Calculated properties

- clean (110) surface of molybdenum in comparison with amorphous SiO₂ bearing 4.1 OH per square nanometer, initial uptake of bis(ethylbenzene)molybdenum after the inhibitor 3-hexyne (100 Pa; a full layer wherever it stays), precursor at 10 Pa: transition-state theory on rev-vdW-DF2//r2SCAN+rVV10 (no better than guessing on published processes) (remark: this method missed its lab check on sticking probabilities; first steps on ideal surfaces, not a film's selectivity; one patch of a glass that a learned potential made; the limits are for a further step that takes 1 s or no time; the slab has a lower form; this approach missed its lab check on selectivity; uptake on Mo(110) is rough; uptake on SiO2 is rough) lower bound on the orders of magnitude by which uptake is faster on Mo(110) than on SiO₂ at 150 °C -14.5, lower bound on the orders of magnitude by which uptake is faster on Mo(110) than on SiO₂ at 250 °C -11.8, lower bound on the orders of magnitude by which uptake is faster on Mo(110) than on SiO₂ at 350 °C -10.0, upper limit of the common logarithm of the uptake rate on Mo(110) divided by that on SiO₂, 150 °C -12.2, upper limit of the common logarithm of the uptake rate on Mo(110) divided by that on SiO₂, 250 °C -7.3, upper limit of the common logarithm of the uptake rate on Mo(110) divided by that on SiO₂, 350 °C -3.9
- SiCH3 adsorbed on W(110): RPBE//rev-vdW-DF2 (remark: the same calculation in rev-vdW-DF2 missed its lab check) ΔE_form with CH₄, SiH₄ and H₂ gases as the energy reference -1.12 eV